At the r²SCAN+rVV10 level, the reaction InCH3(g) → InCH3* (adsorption of a growth species) on GaP(110) (clean surface) (slab area 1.25 nm² per cell) (remark: its k-points omit Γ, so the gap may be too wide) shows a calculated E_g of the thin slab (surface states included) before adsorption of 1.88 eV and a calculated slab band gap after adsorption of 1.83 eV. According to transition-state theory on RPBE with PBEsol's prefactor, a single Zn adatom at a densely packed step edge of Rh(100) (remark: the same calculation in r2SCAN+rVV10 missed its lab check on barriers) has a terrace hopping rate per path at 25 °C of 7100 s⁻¹, a terrace hopping rate per path at 100 °C of 410000 s⁻¹, a terrace hopping rate per path at 250 °C of 4.2e+07 s⁻¹ and a terrace hopping rate per path at 400 °C of 5.4e+08 s⁻¹. According to RPBE//r²SCAN+rVV10, the reaction Sn* + 4 F* + 4 CH3COOH(g) → Sn vacancy + Sn(CH3COO)4(g) + 4 HF(g) at a top Sn atom (originally bonded to 6 F) on SnF4(001) (1.65 nm² cell) (remark: r2SCAN+rVV10 missed its lab check on which materials etch) has a net reaction energy per atom removed of 1.76 eV. At the PBEsol ΔSCF on r²SCAN geometries level, an O atom (bonded to 3 Al at 1.76 to 1.94 Å; 2.7 Å from the defect's centre; 3.6 Å into the amorphous Al2O3 from the electrode's outer plane) at interstitial Cl (2.2 Å into the amorphous Al2O3 from the electrode's outer plane) in a stack of Mo(110)/a-Al2O3/Mo(110) (+6.2 O/nm²) (remark: atoms' shifts narrowly missed their lab check; one small model of the interface; the stack has a lower, rebuilt form; includes a wider rearrangement of the stack; the oxide's binding energies are probably too high) shows an O 1s BE (vs. E_F, calibrated to one measured line) of 531.46 eV. According to LAK on r²SCAN geometries, a Ga atom (bonded to 4 O; 3.12 Å from the defect) at an O vacancy holding two H (charge 0; as two H on metals; the missing O was bonded to 1 Ga and 3 Zn; nearest metals Ga at 1.7 Å, Zn at 2.2 Å, Zn at 2.4 Å, Zn at 2.5 Å and Zn at 3.3 Å) in Ga-Zn-O in the amorphous phase (Ga:Zn at. ratio 1:2) (remark: such values missed their lab check; a learned potential made the glass; includes a lasting rearrangement of the glass) has a C_Q (e²qQ/h) of ⁷¹Ga of -11.7 MHz. At the PBE0-D3(BJ)/SMD//B3LYP-D4 level, the aqueous oxidation of the Si-Si bond of SiH2(SiH3)-SiH3 (a cluster model of silicon) by HO2⁻ (2 further explicit waters, etchant at 1 mol/L, multistep oxidation) (remark: this method missed its lab check; the vibrations don't confirm a saddle) shows a ΔG‡(TS1) vs. separated reactants (Si–O formation, 25 °C) of 36.0 kJ/mol. According to rev-vdW-DF2, the band of the bend of CH bonded to two C and Ru (mixed with the C-C stretch of CH bonded to two C and Ru; the 3rd highest in wavenumber of 5 such; 3 modes per cell) at the reacting site after the step Si-H* + Ru(EtCp)(dmpd) → Si-Ru(EtCp)* + Hdmpd (dmpd = 2,4-dimethylpentadienyl) on Si(100)-(2×1):H with one H bonded to each Si of every dimer (supercell cross-section 1.2 nm²) (remark: the product may have lower forms) has an intensity-weighted band centre (harmonic) of 1009 cm⁻¹. At the r²SCAN on HSE06 geometries level, the lithium–scandium complex (Li_{Ga}–Sc_{Ga}) in GaN (gallium nitride) (charge -1, spin 1/2, about C1 symmetry, nucleus: N with 4 Ga at 1.95 to 1.96 Å, 2.99 Å from the atom with the most spin) (remark: in a test radical the isotropic part was over 25% off the all-electron value) shows a ¹⁴N isotropic hyperfine coupling constant of 4.79 MHz and a dipolar hyperfine coupling T of ¹⁴N (A∥ = A_iso + 2T) of 2.84 MHz. According to ωB97M-V/SMD//B3LYP-D4, hydrolytic Hf–N bond cleavage with H3O⁺ in acidic aqueous solution (oxidised hafnium nitride surface modelled as a HfF3-NHHf(OH)3 cluster) (hydrolysis in 1 M etchant with 3 extra explicit solvent waters) (remark: this method missed its lab check; the metal has fewer neighbors than in many solids, so may react far more easily than its film; the metal may hold too few waters; ωB97M-V's barriers on metals are below measured ones; forms with a further bridge, which can be much lower, were left out) has a maximum Gibbs energy rise from the reactants or any minimum to a later transition state at 25 °C of 74.3 kJ/mol and a log10 of the Eyring rate constant per bond (s⁻¹) at 25 °C and 1 M etchant of -0.2. According to ωB97M-V//ωB97X-D3(BJ), Mo(OH)2F4 + H2O → Mo(OH)3F3 + HF (gas-phase protonolysis) has a κ_Eckart (highest TS, 100 °C) of 1.1, a κ_Eckart (highest TS, 200 °C) of 1.1, a κ_Eckart (highest TS, 300 °C) of 1.1 and a κ_Eckart (highest TS, 400 °C) of 1. According to DFT (PBEsol), Ba-doped polar orthorhombic HfO2 (Pca2₁) with Ba on 6.25% of cation sites and charge-compensating vacancies on 3.12% of O sites ((111) growth plane, -2% biaxial strain, disorder represented by a single quasi-random Hf30Ba2O62 supercell) (remark: not checked against measurements) has a cell parameter a of 5.235 Å, a lattice constant b of 4.978 Å and a c-axis length of 5.068 Å. At the r2SCAN meta-GGA level, an In atom (bonded to 6 O; 3.69 Å from the defect) at an O vacancy holding two H (charge 0; as two H on metals; the missing O was bonded to 2 In and 1 Ga; nearest metals In at 1.8 Å, Ga at 2.0 Å, In at 2.9 Å, Zn at 3.1 Å and In at 3.3 Å) in amorphous indium gallium zinc oxide with an atomic ratio of In:Ga:Zn = 3:1:1 (remark: such values missed their lab check, which had only other elements; a learned potential made the glass; includes a lasting rearrangement of the glass) shows a ¹¹⁵In nuclear quadrupole coupling constant (C_Q) of 248 MHz and an EFG tensor asymmetry of 0.63. At the HSE06 on r²SCAN geometries level, an In atom (bonded to 4 O; 3.87 Å from the defect) at an O vacancy with one H 4.0 Å away (charge -1; as H on metal; the missing O was bonded to 2 In and 1 Ga; the metals nearest to the vacant site are Zn at 1.7 Å, In at 2.0 Å, In at 2.5 Å, Zn at 3.0 Å and Ga at 3.5 Å) in amorphous phase of InGaZnO4 (270 K/ps quench) (remark: such values missed their lab check, which had only other elements; a learned potential made the glass; it may ionize in a larger cell; metals trap two of the electrons, and in HSE06 such forms are almost never as stable as charge +1) shows a ¹¹⁵In nuclear quadrupole coupling constant (C_Q) of 203 MHz. At the PBE0-D3(BJ)//ωB97X-D3(BJ) level, the gas-phase dissociation YCp2(SH) → YCp(SH) + Cp (remark: not checked against measurements) shows a dissociation energy at 0 K of 4.54 eV. At the optB86b-vdW on r²SCAN geometries level, manganese incorporated on the hafnium sublattice in HfC (hafnium carbide) in Fm-3m (Δμ_i ≤ 0 and vacancy E_f ≥ 0 as the only bounds on the rich limits, no limits from other compounds) (remark: not checked against measurements) shows a Mn impurity formation energy in the Hf-rich limit, referenced to bulk Mn of 3.07 eV and a Mn impurity formation energy in the C-rich limit, referenced to bulk Mn of 1.65 eV. At the RPBE//r²SCAN+rVV10 level, the reaction O(g) → O(surface) on Ge(111), with one Cl on each top Ge atom, after adsorbing 14.4 O per nm² (1.25 nm² cell) (remark: r2SCAN+rVV10 missed its lab check on metals; a rebuilt layer, which a real surface needn't reach) shows a coverage-averaged reaction energy, 0 → this coverage of -4.83 eV. At the DD-PBE0 on HSE06 geometries level, interstitial ruthenium in 4H-silicon carbide in P63mc (4H polytype, charge +1, spin 1/2, about Cs symmetry, nucleus: Si with 4 C at 1.78 to 2.02 Å and 1 Ru at 2.14 Å, 2.14 Å from the atom with the most spin) shows an integrated spin magnetization in the atom's Voronoi volume of 0.036 electrons. At the HSE06-D3(BJ)//r²SCAN+rVV10 level, the reaction O-H* + O-P(NMe2)2* → (O)2P(NMe2)* + HNMe2 (later ligand exchange; following O-H* + P(NMe2)3 → O-P(NMe2)2* + HNMe2; the grafted P is bonded to one O of the surface) on amorphous SiO2 with 4.1 × 10¹⁴ OH groups/cm² (slab area 1.45 nm² per cell) (remark: one patch of a glass that a learned potential made) shows a calculated band gap of the thin slab before the reaction step (surface states included) of 5.41 eV, an energy of the slab's highest occupied state with respect to vacuum prior to reaction of -6.33 eV, an E_LUMO − E_vac of the slab before reaction of -0.92 eV, a calculated HOMO–LUMO gap of the thin slab at the TS (including surface states) of 4.43 eV, a calculated thin-slab band gap including surface states after the reaction and removal of any gaseous product of 5.67 eV and a vacuum-referenced highest occupied level of the reacted slab once any volatile product has desorbed of -7.00 eV. At the r²SCAN with a full core hole level, the mean spectrum of 8 random O atoms in amorphous indium gallium zinc oxide with an atomic ratio of In:Ga:Zn = 2:1:1 (quenched, defect-free, sample ID 6, 1 eV broadening applied, energy calibrant: measured ZnO peak) (remark: not checked against measurements; a learned potential made the glass) shows an O K-edge XANES peak height (absolute cross section, peak 1 of 2) of 1.00 Mb and an oxygen K-edge photoabsorption cross section at peak 2 of 2 of 0.76 Mb. At the r²SCAN ΔSCF on r²SCAN+rVV10 geometries level, an O atom (bonded to H and O, and to Co of the surface) of intact adsorbed H2O2 on bare Co(0001) (coverage 1.19 per nm²) (remark: not checked against measurements; at best metastable, as a reacted form is lower) shows a vacuum-referenced O 1s binding-energy shift ΔE_b (adsorbate-free work function φ added) from O attached to H and O in gaseous H2O2 of -3.16 eV, an initial-state part of the O 1s shift (relative to O bonded to H and O in gaseous H2O2, after adding the adsorbate-free surface's work function) of 1.63 eV and a final-state (screening) part of the O 1s shift (relative to O bonded to H and O in gaseous H2O2, after adding the adsorbate-free surface's work function) of -4.79 eV. According to HSE06 hybrid DFT, Ti-substituted Hf site at the (110) twin boundary of monoclinic-phase HfO2 (in charge state 0, with 1.15 nm² of boundary area per solute atom) (remark: not checked against measurements; the cut leaves faces that lie above the crystal's plain ones) has a solute-induced change in the work of separation per solute atom in the Rice-Wang model, lowest-energy site on either fracture surface (negative = embrittling) of -0.48 eV. According to HSE06 ΔSCF on r²SCAN+rVV10 geometries, a B atom (in B2H6; bonded to 4 H) of reacted B2H6 (rearranged) on hydroxyl-terminated wurtzite ZnO(0001) with bridging OH at a surface density of 5.6 nm⁻² (θ = 0.92 nm⁻²) (remark: not checked against measurements; the slab has an unscreened polarization field; other products may be lower) has a B 1s binding energy shift relative to B bonded to 4 H and B in gas-phase B2H6 of -4.79 eV. At the HSE06 at r²SCAN's lattice level, the silicon–hydrogen complex (Si_{Al}–H_{i}) in theta-alumina (charge 0, C1 symmetry, local vibrational mode: the 3rd highest of 3, a bend or wag of H across its bonds to Si and Al) shows a harmonic frequency of 1313 cm⁻¹. At the rev-vdW-DF2 level, the elementary step CH3OH* → CH3* + OH* over Ru(10-15) in the presence of 5.9 preadsorbed C2H5 species per nm² (cell cross-section 1.35 nm^2) (remark: not checked against measurements; the layer rearranges into a higher form than its reference, and a lower one may exist; the layer rearranges into a lower form than its reference; the layer has a lower arrangement that the search missed; the search may have missed a lower arrangement of the layer) shows an energy of reaction with all species adsorbed separately of -0.32 eV. At the HSE06 hybrid DFT level, nitrogen incorporated on the oxygen sublattice in rhombohedral perovskite lanthanum aluminate (total magnetization (μB): 1 for q = +2, 2 for q = +1, metastable minimum for q = +1) (remark: one charge is never the lowest (negative U); a lower electronic state was found) shows a trap level E_t − E_v (2+/+) of 4.63 eV and a trap depth E_c − E_t (2+/+) of 0.83 eV. According to r²SCAN+rVV10, a Bi adatom on Mo(100) (remark: this method missed its lab check on metal adatoms; the slab's magnetism may be an artefact) has an E_b of the adatom relative to the free atom (negative = bound) of -4.814 eV. At the HSE06 on r²SCAN geometries level, an O atom (bonded to 2 In, 1 Ga and 1 Zn at 1.99 to 2.29 Å) in amorphous indium gallium zinc oxide with an atomic ratio of In:Ga:Zn = 1:2:1 (pristine, quenched model 7) (remark: such values missed their lab check; a learned potential made the glass) shows a ¹⁷O quadrupole coupling constant (C_Q) of -2.71 MHz. At the rev-vdW-DF2//r²SCAN+rVV10 level, the reaction H(surface) + HCl(g) → Cl(surface) + H2(g) on diamond(111), with one H on each top C atom, after replacing 9.1 H per nm² by Cl (0.88 nm^2 surface supercell) (remark: r2SCAN+rVV10 missed its lab check on metals) shows a coverage-averaged reaction energy, 0 → this coverage of 1.18 eV and a coverage-averaged reaction energy, 4.6 nm⁻² → this coverage of 1.77 eV. According to LAK on r²SCAN geometries, a Ga atom (bonded to 4 O; to 5 O without the defect; 3.93 Å from the defect) at an O vacancy holding one H (charge -1; as H on metal; the missing O was bonded to 3 Ga; nearest metals Ga at 2.0 Å, Ga at 2.0 Å, Ga at 2.6 Å, In at 3.2 Å and Ga at 3.3 Å) in amorphous In-Ga oxide (In:Ga = 1:2) (remark: such values missed their lab check; a learned potential made the glass; metals trap two of the electrons, and in HSE06 such forms are almost never as stable as charge +1) has a C_Q (e²qQ/h) of ⁷¹Ga of -18.8 MHz. According to rev-vdW-DF2, Ni(acac)2 adsorbed on Al-terminated Ni2Al3(10-11) (acac: acetylacetonate) (remark: this method missed its lab check on binding energies) has a Gibbs adsorption energy within the harmonic approximation at 200 °C and 10 Pa of -4.06 eV, a Gibbs adsorption energy within the harmonic approximation at 300 °C and 10 Pa of -3.75 eV and a Gibbs adsorption energy within the harmonic approximation at 400 °C and 10 Pa of -3.44 eV. According to r²SCAN+rVV10//rev-vdW-DF2, the elementary step CH2CHCH* + O* → CHCHCH* + OH* on Ir(100) (remark: the same calculation in rev-vdW-DF2 missed its lab check) has a transition-state energy relative to the separately adsorbed reactants of 1.25 eV. At the rev-vdW-DF2 level, solid Au(C9H18N2)(hmds) (C9H18N2 has SMILES CC(C)N1[C-]=[N+](C(C)C)CC1) (crystal of discrete molecules packed in C2/c, 2 f.u. in the primitive cell) (remark: this method missed its lab check on differences between like compounds; melting and decomposition are ignored; this method overstates metal-organics' vapor pressures, on average over tenfold; this functional's sublimation energies depend on the pseudopotentials) shows a decadic logarithm of the saturation pressure p_sat in Pa at 25 °C of -6.1, a decadic logarithm of the saturation pressure p_sat in Pa at 125 °C of 0.2, a decadic logarithm of the saturation pressure p_sat in Pa at 175 °C of 2.3, a decadic logarithm of the saturation pressure p_sat in Pa at 225 °C of 4.0 and an equilibrium sublimation temperature at p = 1 Torr of 443 K.